PBEsol run on tetragonal Zn4SSe2Te (space group P-4m2, tetragonal) (remark: doubtful) finished: mean electronic relative permittivity = 7.635, mean lattice thermal conductivity at 300 K = 10.65 W/(m K), lattice thermal conductivity across the c axis at 300 K = 11.81 W/(m K), lattice thermal conductivity along the c axis at 300 K = 8.345 W/(m K), mean lattice thermal conductivity at 300 K with a single isotope of each element = 11.05 W/(m K), long-wavelength refractive index (mean over directions) = 2.763
PBEsol run on hexagonal CsAlSi (space group P-6m2, hexagonal) finished: volume = 32 Å³ per atom
PBE0 run on Ba2MnTeO6 (space group Fm-3m), +0.75% biaxial strain in the (001) plane (remark: not the ground state; without LO-TO splitting) finished: highest zone-center phonon frequency = 714 cm⁻¹
HSE06 run on Cu2GaAlOSe3 (space group P1) finished: theoretical band gap = 1.3 eV
r²SCAN run on tetragonal AcAgOSe (space group P4/nmm, tetragonal), +1.5% biaxial (110) strain at constant perpendicular cell length (remark: without LO-TO splitting) finished: highest zone-center phonon frequency = 418 cm⁻¹
PBEsol run on BeCdSi2As4 (space group I-4), -1.5% uniaxial strain along [001] finished: energy relative to the unstrained cell = 1.126 meV/atom, uniaxial stress, positive in tension = -1.119 GPa
PBEsol run on triclinic Bi2Te2SeS (space group P-1, triclinic) finished: formation energy = -0.2 eV per atom
SevenNet-0 (machine-learned potential) run on tetragonal Sr5Sb2OTe (space group P4/mmm, tetragonal) finished: bulk modulus = 37 GPa
PET-OMat-S (machine-learned potential) run on cubic Na8SeS3 (space group Pm-3m, cubic) finished: mean lattice thermal conductivity at 300 K = 2.819 W/(m K), mean lattice thermal conductivity at 300 K with a single isotope of each element = 2.832 W/(m K)
PET-MAD-S 1.6+D3(BJ) (machine-learned potential) run on Ca2Ga2Se5 (space group P-3m1) finished: lowest optical phonon at the zone centre (negative if imaginary) = 33.26 cm⁻¹
PBEsol run on monoclinic InGaAlN3 (space group Cm, monoclinic) (remark: doubtful) finished: mean electronic relative permittivity = 6.212, long-wavelength refractive index (mean over directions) = 2.493
r²SCAN run on monoclinic NaCd2AlSe3S (space group Cm, monoclinic) finished: lattice constant a = 8.905 Å, lattice constant b = 8.827 Å, lattice constant c = 6.956 Å, density = 4.236 g/cm³, mean distance to the nearest neighbour = 2.441 Å, β of the conventional cell = 128.8 °
r²SCAN run on Ba2AuAs (space group Fm-3m) (remark: without LO-TO splitting) finished: highest zone-center phonon frequency = 103 cm⁻¹
HSE06 run on rhombohedral NaBiTe2 (space group R-3m, rhombohedral) finished: lowest optical phonon at the zone centre (negative if imaginary) = 58.84 cm⁻¹
r²SCAN run on tetragonal Zn2SiO4 (space group I-42m, tetragonal) finished: lattice constant a = 4.736 Å, lattice constant c = 7.700 Å, density = 4.286 g/cm³, mean distance to the nearest neighbour = 1.730 Å, shortest distance from Zn to its first shell of neighbours = 1.974 Å, longest distance from Zn to its first shell of neighbours = 1.974 Å [expt.: Zn2SiO4 (rhombohedral, R-3): density = 4.2 g/cm³]
r²SCAN run on hexagonal YNiRh (space group P-6m2, hexagonal) finished: volume = 18 Å³ per atom
PET-MAD-S 1.6 (machine-learned potential) run on Ni2CuSn (space group I4/mmm), +2% biaxial strain in the (001) plane (remark: without LO-TO splitting) finished: highest zone-center phonon frequency = 236 cm⁻¹
r²SCAN run on trigonal TiZrSe4 (space group P-3m1, trigonal) (remark: doubtful: it includes the strain energy of another functional's geometry) finished: formation energy = -1.4 eV per atom
r2SCAN+rVV10 run on rhombohedral Ni2PtSe6 (space group R-3, rhombohedral) finished: volume = 19 Å³ per atom
r2SCAN+SOC run on KRbLaYTe4 (space group P2/m), +0.8% biaxial strain in the (001) plane finished: volume = 39 Å³ per atom
MACE-MPA-0 (machine-learned potential) run on Ta4CN3 (space group Pm) finished: formation energy = -0.8 eV per atom
vdW-DF2 run on tetragonal MoRh (space group P4/mmm, tetragonal) finished: volume = 16 Å³ per atom
r2SCAN+SOC run on orthorhombic Mo5Pt (space group Cmmm, orthorhombic) finished: density of states within about 0.2 eV of the Fermi level = 0.954 states/eV per atom
SCAN+rVV10 run on tetragonal Hf2TiRh3 (space group P4/mmm, tetragonal) finished: density of states within about 0.2 eV of the Fermi level = 0.887 states/eV per atom